## La2ScTiO6 (I4/m)
MACE-MPA-0 (machine-learned potential) results
enthalpy of formation: -3.50 eV atom⁻¹

## Hf2AgCd (P4mm)
PBE results
enthalpy of formation: -0.12 eV atom⁻¹

## V3Se4 (C2/m), moments aligned ferromagnetically
vdW-DF-cx results
remark: doubtful: it includes the strain energy of another functional's geometry
enthalpy of formation: -0.75 eV atom⁻¹

## CrGeSeTe (R3m)
PBEsol results
enthalpy of formation: -0.07 eV atom⁻¹

## AgBiOTe (P4/nmm)
PBE+D4 results
enthalpy of formation: -0.63 eV atom⁻¹

## Ti2TaVO8 (Cmm2)
PBEsol results
enthalpy of formation: -2.91 eV atom⁻¹

## TiAlN2 (P3m1)
MACE-MPA-0 (machine-learned potential) results
enthalpy of formation: -1.40 eV atom⁻¹

## K6CSe (P-6m2)
PBEsol results
enthalpy of formation: 0.27 eV atom⁻¹

## Cu2AuSb (F-43m)
MACE-MPA-0 (machine-learned potential) results
enthalpy of formation: 0.17 eV atom⁻¹

## CdZn2In2O6 (R3m)
r2SCAN results
remark: doubtful: it includes the strain energy of another functional's geometry
enthalpy of formation: -1.56 eV atom⁻¹

## ordered PtNiGe0.5Si1.5 (Pm)
WC results
enthalpy of formation: -0.54 eV atom⁻¹

## molybdenum monocarbide (P6_3mc)
PET-MAD-S 1.6 (machine-learned potential) results
enthalpy of formation: 0.15 eV atom⁻¹
experiment: MoC (simple hexagonal, P-6m2): formation enthalpy = -8.4 kJ/mol (298 K)

## ordered GaTa0.5Nb0.5N2 (P3m1), P3m1 configuration, 10% heteroatomic pairs
MACE-MPA-0 (machine-learned potential) results
enthalpy of formation: -0.50 eV atom⁻¹

## Hf2TaC3 (C2/m), C2/m order with 50% unlike pairs
LDA results
remark: doubtful: it includes the strain energy of another functional's geometry
enthalpy of formation: -1.00 eV atom⁻¹

## Sr2ZrGeO6 (Amm2)
MACE-MPA-0 (machine-learned potential) results
enthalpy of formation: -2.85 eV atom⁻¹

## GeSb2Se2Te2 (R-3m)
SevenNet-l3i5 (machine-learned potential) results
enthalpy of formation: -0.02 eV atom⁻¹

## Pd5In3 (Pbam)
PBE results
enthalpy of formation: -0.51 eV atom⁻¹

## ordered Ag3Sn0.5Ge0.5 (Pmm2)
PBE results
enthalpy of formation: 0.03 eV atom⁻¹

## ZrVTi2Si4 (Cmmm)
PBEsol results
enthalpy of formation: -0.55 eV atom⁻¹

## Li2VNbO6 (P4/m)
PBE results
remark: doubtful: it includes the strain energy of another functional's geometry
enthalpy of formation: -2.23 eV atom⁻¹

## GeAl (Cmmm)
rev-vdW-DF2 results
remark: doubtful: it includes the strain energy of another functional's geometry
enthalpy of formation: 0.19 eV atom⁻¹

## Fe2CoPt2Ru3 (Pmm2)
PBEsol results
enthalpy of formation: 0.06 eV atom⁻¹

## MnPdPtNi9 (P4mm)
PBEsol results
enthalpy of formation: -0.04 eV atom⁻¹

## TiTaW2 (Cmm2)
PBE results
enthalpy of formation: 0.01 eV atom⁻¹